Relaxed structures from a DFT study of interstitial B at the Si core of the Lomer edge dislocation in SiC (F-43m)

They can include metastable forms and reference structures, such as a clean host or a free molecule. Learned potentials proposed many of the starting structures, and made any amorphous part.

The defect in the dipole's cell (BC280Si280, charge +2, net moment 0.8 μB), relaxed in r2SCAN:
561
Lattice="15.3561 -15.482 -1.5404 15.3562 15.482 1.5401 0 0 12.3218" pbc="T T T"
Si 15.297 -13.821 0.001
C 13.902 -12.651 0
C 16.946 -12.722 0
Si 15.735 -9.392 0.002
Si 18.807 -9.431 0.006
Si 12.73 -9.316 0.001
Si 9.724 -9.202 0.001
C 14.268 -8.26 0.001
C 17.301 -8.298 0.003
C 20.411 -8.338 0.008
C 8.185 -8.187 0
C 11.265 -8.201 0.001
Si 6.649 -5.151 0
Si 9.726 -5.155 0
Si 12.742 -5.074 0.001
Si 15.743 -4.997 0.002
Si 18.826 -4.95 0.002
Si 21.969 -4.882 0.001
Si 25.119 -4.885 0.001
C 8.189 -4.164 -0.001
C 11.204 -4.058 0.001
C 5.181 -4.042 -0.001
C 14.182 -3.918 0.003
C 17.227 -3.866 0.001
C 20.347 -3.794 0
C 26.743 -3.796 0.001
C 23.545 -3.697 0
Si 7.041 -0.996 -0.013
Si 9.386 -1.042 -0.003
Si 4.143 -0.679 0.005
Si 12.301 -0.744 0.028
Si 1.102 -0.586 0.002
Si 15.299 -0.602 0.001
Si 18.379 -0.523 0
Si 28.72 -0.519 0.001
Si 21.559 -0.369 0
Si 25.535 -0.368 0.001
C 10.656 0.27 0.05
C 15.055 -14.906 1.541
Si 14.065 -11.563 1.541
Si 17.109 -11.629 1.541
C 18.746 -10.555 1.541
C 15.653 -10.486 1.54
C 12.669 -10.371 1.54
Si 8.185 -7.175 1.54
Si 11.269 -7.182 1.541
Si 14.285 -7.195 1.541
Si 17.322 -7.191 1.543
Si 20.427 -7.195 1.546
Si 23.542 -7.21 1.542
C 6.64 -6.165 1.54
C 9.732 -6.168 1.54
C 12.777 -6.117 1.541
C 15.789 -6.084 1.542
C 18.865 -6.072 1.543
C 21.988 -6.039 1.541
Si 8.188 -3.162 1.537
Si 5.255 -2.997 1.536
Si 11.137 -3.023 1.543
Si 14.071 -2.846 1.55
Si 17.114 -2.767 1.541
Si 20.266 -2.671 1.54
Si 26.827 -2.672 1.541
Si 23.547 -2.541 1.541
C 6.78 -2.017 1.527
C 9.613 -2.046 1.541
C 3.92 -1.753 1.543
C 15.489 -1.683 1.543
C 18.576 -1.616 1.541
C 28.519 -1.615 1.541
C 21.78 -1.482 1.54
C 25.313 -1.482 1.541
Si 10.232 1.396 1.533
Si 6.197 1.451 1.54
Si 3.019 1.599 1.542
Si 13.369 1.579 1.538
Si 16.439 1.655 1.539
Si 19.448 1.755 1.539
Si 27.641 1.756 1.541
Si 22.256 2.083 1.539
Si 24.831 2.083 1.541
C 8.122 2.422 1.52
C 11.629 2.645 1.538
C 4.745 2.664 1.54
C 14.785 2.752 1.54
C 17.829 2.829 1.54
C 20.708 3.049 1.54
C 26.379 3.049 1.541
C 23.543 3.323 1.54
Si 9.744 5.936 1.542
Si 12.905 6.035 1.54
Si 15.988 6.087 1.541
Si 18.996 6.167 1.541
Si 22.002 6.28 1.54
C 8.179 7.105 1.541
C 11.293 7.114 1.537
C 14.417 7.173 1.54
C 17.457 7.222 1.541
C 20.461 7.282 1.541
Si 18.998 10.42 1.54
Si 12.905 10.527 1.541
Si 15.995 10.492 1.541
C 14.509 11.618 1.541
C 17.562 11.579 1.541
C 12.488 -1.795 1.56
Si 6.589 5.977 1.559
Si 15.304 -13.82 3.081
C 13.906 -12.651 3.081
C 16.956 -12.723 3.081
Si 15.741 -9.395 3.081
Si 18.818 -9.438 3.08
Si 12.732 -9.316 3.081
Si 9.724 -9.203 3.081
C 20.425 -8.351 3.08
C 14.271 -8.263 3.08
C 17.308 -8.303 3.08
C 8.185 -8.187 3.081
C 11.265 -8.202 3.08
Si 9.722 -5.154 3.08
Si 6.648 -5.15 3.08
Si 12.738 -5.074 3.082
Si 15.741 -4.996 3.083
Si 18.824 -4.948 3.081
Si 21.97 -4.882 3.081
Si 25.12 -4.885 3.081
C 8.185 -4.162 3.079
C 11.2 -4.059 3.082
C 5.181 -4.04 3.078
C 14.178 -3.919 3.086
C 17.223 -3.864 3.081
C 20.345 -3.793 3.08
C 26.744 -3.796 3.081
C 23.546 -3.697 3.081
Si 7.04 -1.02 3.079
Si 9.344 -1.038 3.082
Si 4.167 -0.671 3.082
Si 12.224 -0.695 3.084
Si 1.114 -0.584 3.082
Si 15.269 -0.593 3.08
Si 18.367 -0.521 3.08
Si 28.725 -0.519 3.081
Si 21.555 -0.368 3.08
Si 25.536 -0.368 3.081
C 5.887 0.388 3.079
C 10.498 0.367 3.085
C 2.785 0.518 3.081
C 13.595 0.505 3.081
C 16.678 0.571 3.08
C 19.77 0.672 3.08
C 27.319 0.672 3.081
C 22.729 1.068 3.08
C 24.359 1.067 3.081
Si 8.174 3.575 3.084
Si 4.888 3.769 3.083
Si 11.476 3.756 3.082
Si 14.618 3.847 3.081
Si 17.664 3.918 3.08
Si 20.611 4.101 3.08
Si 26.474 4.101 3.081
Si 23.542 4.288 3.081
C 6.582 4.787 3.081
C 9.776 4.768 3.077
C 12.976 4.914 3.08
C 16.073 4.992 3.081
C 19.058 5.111 3.081
C 22.013 5.274 3.081
C 25.07 5.273 3.081
Si 11.292 8.27 3.081
Si 14.405 8.286 3.081
Si 17.446 8.291 3.081
Si 20.459 8.303 3.08
C 9.741 9.439 3.081
C 12.859 9.399 3.08
C 15.941 9.4 3.081
C 18.955 9.374 3.08
Si 14.626 12.719 3.082
Si 17.682 12.661 3.083
C 16.255 13.811 3.082
C 15.055 -14.906 4.621
Si 14.065 -11.563 4.621
Si 17.109 -11.629 4.62
C 18.746 -10.556 4.62
C 15.653 -10.487 4.62
C 12.669 -10.371 4.62
Si 8.183 -7.175 4.62
Si 11.267 -7.182 4.62
Si 14.285 -7.196 4.62
Si 17.322 -7.192 4.618
Si 20.427 -7.196 4.615
Si 23.542 -7.21 4.619
C 6.639 -6.164 4.621
C 9.729 -6.167 4.62
C 12.776 -6.118 4.62
C 15.79 -6.087 4.619
C 18.865 -6.073 4.618
C 21.988 -6.039 4.62
Si 8.186 -3.163 4.621
Si 5.251 -3.002 4.621
Si 11.128 -3.019 4.62
Si 14.055 -2.833 4.62
Si 17.107 -2.764 4.62
Si 20.263 -2.67 4.62
Si 26.828 -2.671 4.621
Si 23.546 -2.541 4.621
C 6.772 -2.03 4.621
C 9.61 -2.045 4.621
C 3.924 -1.75 4.622
C 12.459 -1.769 4.62
C 15.477 -1.677 4.62
C 18.569 -1.615 4.62
C 28.521 -1.614 4.621
C 21.777 -1.482 4.62
C 25.313 -1.482 4.621
Si 6.221 1.443 4.621
Si 10.152 1.432 4.621
Si 3.034 1.601 4.621
Si 13.342 1.59 4.62
Si 16.428 1.658 4.62
Si 19.444 1.756 4.62
Si 27.643 1.757 4.621
Si 22.255 2.083 4.62
Si 24.831 2.083 4.622
C 8.179 2.404 4.621
C 11.604 2.648 4.621
C 4.766 2.66 4.621
C 14.773 2.752 4.621
C 17.823 2.829 4.621
C 20.705 3.049 4.621
C 26.38 3.049 4.621
C 23.543 3.323 4.621
Si 6.612 5.949 4.621
Si 9.75 5.937 4.621
Si 12.906 6.035 4.621
Si 15.988 6.087 4.621
Si 18.996 6.167 4.62
Si 22.001 6.28 4.62
C 8.185 7.103 4.621
C 11.297 7.117 4.621
C 14.418 7.174 4.621
C 17.457 7.222 4.621
C 20.461 7.282 4.621
Si 18.998 10.421 4.62
Si 12.905 10.527 4.622
Si 15.995 10.492 4.622
C 14.509 11.618 4.622
C 17.562 11.579 4.622
Si 15.297 -13.821 6.162
C 13.902 -12.651 6.161
C 16.946 -12.722 6.161
Si 15.735 -9.393 6.159
Si 18.807 -9.431 6.155
Si 12.729 -9.316 6.161
Si 9.723 -9.203 6.161
C 14.268 -8.261 6.159
C 17.301 -8.299 6.158
C 20.411 -8.338 6.153
C 8.184 -8.187 6.161
C 11.264 -8.201 6.16
Si 6.648 -5.15 6.162
Si 9.722 -5.154 6.161
Si 12.737 -5.074 6.159
Si 15.74 -4.997 6.157
Si 18.824 -4.949 6.158
Si 21.968 -4.882 6.159
Si 25.119 -4.885 6.161
C 8.185 -4.162 6.163
C 11.199 -4.059 6.158
C 5.181 -4.041 6.165
C 14.178 -3.92 6.154
C 17.223 -3.865 6.158
C 20.345 -3.794 6.159
C 26.744 -3.796 6.161
C 23.545 -3.697 6.161
Si 7.04 -1.02 6.163
Si 9.344 -1.038 6.16
Si 4.167 -0.671 6.161
Si 12.224 -0.695 6.157
Si 1.114 -0.584 6.161
Si 15.269 -0.594 6.16
Si 18.367 -0.521 6.16
Si 28.725 -0.519 6.162
Si 21.555 -0.368 6.16
Si 25.536 -0.368 6.162
C 5.887 0.388 6.163
C 10.498 0.367 6.156
C 2.785 0.518 6.161
C 13.595 0.504 6.16
C 16.678 0.571 6.16
C 19.77 0.672 6.16
C 27.319 0.672 6.161
C 22.729 1.068 6.16
C 24.359 1.067 6.161
Si 8.174 3.575 6.157
Si 4.888 3.769 6.159
Si 11.476 3.755 6.16
Si 14.618 3.847 6.16
Si 17.664 3.918 6.16
Si 20.611 4.101 6.16
Si 26.473 4.101 6.161
Si 23.542 4.288 6.161
C 6.582 4.787 6.16
C 9.776 4.768 6.165
C 12.976 4.914 6.162
C 16.073 4.992 6.161
C 19.058 5.111 6.161
C 22.013 5.274 6.161
C 25.07 5.273 6.161
Si 11.292 8.269 6.162
Si 14.405 8.286 6.161
Si 17.446 8.292 6.161
Si 20.459 8.304 6.161
C 9.741 9.439 6.161
C 12.859 9.399 6.162
C 15.941 9.399 6.162
C 18.955 9.375 6.161
Si 14.627 12.72 6.162
Si 17.685 12.663 6.162
C 16.258 13.812 6.162
C 15.044 -14.908 7.701
Si 14.056 -11.562 7.702
Si 17.088 -11.627 7.701
C 15.641 -10.482 7.7
C 18.719 -10.542 7.697
C 12.664 -10.37 7.701
Si 8.184 -7.175 7.701
Si 11.268 -7.181 7.701
Si 14.284 -7.195 7.7
Si 17.32 -7.191 7.699
Si 20.424 -7.194 7.697
Si 23.537 -7.207 7.699
C 6.639 -6.165 7.702
C 9.731 -6.168 7.701
C 12.776 -6.116 7.699
C 15.788 -6.084 7.698
C 18.863 -6.073 7.699
C 21.985 -6.038 7.7
Si 8.188 -3.162 7.705
Si 5.255 -2.997 7.707
Si 11.137 -3.023 7.698
Si 14.071 -2.846 7.69
Si 17.114 -2.768 7.698
Si 20.266 -2.671 7.7
Si 26.826 -2.671 7.701
Si 23.546 -2.541 7.701
C 6.78 -2.017 7.715
C 9.614 -2.046 7.7
C 3.92 -1.753 7.7
C 12.488 -1.795 7.68
C 15.49 -1.684 7.697
C 18.575 -1.617 7.699
C 28.519 -1.615 7.701
C 21.78 -1.482 7.7
C 25.312 -1.482 7.701
Si 10.232 1.396 7.708
Si 6.197 1.45 7.702
Si 3.019 1.599 7.701
Si 13.369 1.579 7.702
Si 16.439 1.655 7.701
Si 19.448 1.755 7.701
Si 27.64 1.756 7.702
Si 22.256 2.082 7.7
Si 24.831 2.083 7.702
C 8.122 2.422 7.722
C 11.629 2.645 7.703
C 4.745 2.664 7.702
C 14.785 2.752 7.701
C 17.829 2.829 7.701
C 20.708 3.049 7.701
C 26.379 3.049 7.701
C 23.543 3.323 7.701
Si 9.744 5.936 7.7
Si 6.589 5.976 7.682
Si 12.905 6.034 7.701
Si 15.988 6.088 7.7
Si 18.996 6.167 7.7
Si 22.001 6.28 7.701
C 8.179 7.105 7.701
C 11.293 7.114 7.705
C 14.417 7.173 7.702
C 17.458 7.222 7.701
C 20.461 7.283 7.701
Si 18.998 10.421 7.703
Si 12.905 10.527 7.702
Si 15.995 10.492 7.702
C 14.509 11.618 7.702
C 17.562 11.579 7.701
Si 15.277 -13.821 9.242
C 13.887 -12.65 9.242
C 16.903 -12.719 9.242
Si 15.732 -9.392 9.241
Si 18.801 -9.43 9.241
Si 12.728 -9.315 9.242
Si 9.723 -9.202 9.242
C 14.266 -8.26 9.241
C 17.297 -8.297 9.241
C 20.407 -8.338 9.241
C 8.185 -8.187 9.242
C 11.264 -8.201 9.241
Si 6.649 -5.151 9.243
Si 9.726 -5.155 9.241
Si 12.741 -5.074 9.24
Si 15.743 -4.997 9.239
Si 18.826 -4.95 9.24
Si 21.968 -4.882 9.241
Si 25.118 -4.885 9.241
C 8.188 -4.164 9.243
C 11.204 -4.058 9.24
C 5.181 -4.042 9.244
C 14.182 -3.918 9.237
C 17.227 -3.866 9.239
C 20.346 -3.794 9.24
C 26.743 -3.796 9.242
C 23.545 -3.697 9.241
Si 9.386 -1.042 9.245
Si 4.143 -0.679 9.238
Si 12.301 -0.745 9.213
Si 1.102 -0.586 9.241
Si 15.299 -0.602 9.239
Si 18.379 -0.523 9.24
Si 28.719 -0.519 9.242
Si 21.559 -0.369 9.24
Si 25.535 -0.368 9.242
C 10.655 0.27 9.192
C 5.847 0.388 9.243
C 2.764 0.515 9.242
C 13.646 0.486 9.238
C 16.702 0.567 9.24
C 19.78 0.67 9.241
C 27.314 0.671 9.242
C 22.731 1.068 9.241
C 24.359 1.068 9.242
Si 8.067 3.676 9.164
Si 11.494 3.736 9.243
Si 4.835 3.778 9.233
Si 14.629 3.845 9.241
Si 17.669 3.918 9.241
Si 20.613 4.101 9.241
Si 26.47 4.101 9.242
Si 23.541 4.288 9.241
C 6.525 4.837 9.225
C 12.975 4.915 9.243
C 16.077 4.995 9.241
C 19.06 5.112 9.241
C 22.014 5.275 9.241
C 25.069 5.275 9.241
Si 11.29 8.27 9.242
Si 14.404 8.286 9.242
Si 17.445 8.291 9.242
Si 20.459 8.303 9.242
C 9.739 9.439 9.242
C 12.858 9.399 9.242
C 15.941 9.399 9.242
C 18.954 9.373 9.243
Si 14.626 12.719 9.242
Si 17.682 12.661 9.241
C 16.255 13.811 9.241
Si 7.041 -0.996 9.255
C 9.748 4.749 9.257
C 15.044 -14.908 10.782
Si 14.056 -11.562 10.782
Si 17.088 -11.627 10.783
C 15.641 -10.482 10.783
C 18.719 -10.542 10.785
C 12.664 -10.369 10.782
Si 8.185 -7.175 10.782
Si 11.269 -7.181 10.782
Si 14.284 -7.194 10.782
Si 17.32 -7.19 10.783
Si 20.424 -7.194 10.785
Si 23.537 -7.207 10.783
C 6.64 -6.166 10.782
C 9.733 -6.168 10.782
C 12.777 -6.115 10.781
C 15.788 -6.084 10.782
C 18.864 -6.072 10.782
C 21.985 -6.038 10.782
Si 8.193 -3.163 10.782
Si 5.256 -2.998 10.782
Si 11.146 -3.024 10.781
Si 14.076 -2.846 10.781
Si 17.119 -2.769 10.781
Si 20.268 -2.672 10.781
Si 26.826 -2.672 10.782
Si 23.547 -2.541 10.782
C 6.785 -2.02 10.782
C 9.622 -2.05 10.782
C 3.92 -1.753 10.782
C 12.494 -1.791 10.781
C 15.498 -1.686 10.781
C 18.58 -1.618 10.781
C 28.518 -1.615 10.782
C 21.782 -1.483 10.781
C 25.312 -1.482 10.782
Si 10.583 1.214 10.782
Si 5.972 1.453 10.782
Si 2.959 1.603 10.782
Si 13.447 1.57 10.781
Si 16.464 1.652 10.781
B 8.761 1.829 10.782
Si 19.457 1.754 10.781
Si 27.633 1.756 10.782
Si 22.258 2.082 10.781
Si 24.83 2.083 10.782
C 7.604 2.59 10.782
C 11.755 2.628 10.782
C 4.615 2.68 10.782
C 14.831 2.753 10.781
C 17.845 2.83 10.781
C 20.713 3.05 10.781
C 26.375 3.05 10.782
C 23.543 3.324 10.782
Si 9.734 5.939 10.782
Si 6.584 5.982 10.782
Si 12.903 6.035 10.782
Si 15.988 6.088 10.782
Si 18.996 6.167 10.781
Si 22.001 6.28 10.782
C 8.173 7.108 10.782
C 11.289 7.113 10.782
C 14.416 7.173 10.782
C 17.457 7.222 10.782
C 20.461 7.282 10.782
Si 18.998 10.42 10.783
Si 12.905 10.527 10.782
Si 15.995 10.492 10.782
C 14.509 11.618 10.782
C 17.562 11.579 10.782
C 5.847 0.388 12.321
C 2.764 0.515 12.323
C 13.646 0.487 12.324
C 16.702 0.567 12.322
C 19.78 0.67 12.322
C 27.314 0.671 12.323
C 22.731 1.068 12.321
C 24.359 1.068 12.323
Si 11.494 3.736 12.32
Si 4.835 3.778 12.33
Si 14.629 3.845 12.322
Si 17.669 3.918 12.322
Si 20.613 4.101 12.321
Si 26.47 4.101 12.323
Si 23.542 4.288 12.322
C 9.748 4.75 12.307
C 6.525 4.837 12.339
C 12.975 4.915 12.321
C 16.077 4.995 12.323
C 19.06 5.112 12.322
C 22.014 5.275 12.322
C 25.069 5.275 12.322
Si 11.29 8.27 12.321
Si 14.404 8.286 12.322
Si 17.445 8.291 12.322
Si 20.459 8.303 12.322
C 9.739 9.439 12.322
C 12.858 9.399 12.322
C 15.941 9.399 12.323
C 18.954 9.373 12.323
Si 14.625 12.719 12.323
Si 17.681 12.66 12.323
C 16.253 13.81 12.323
Si 8.067 3.676 12.4
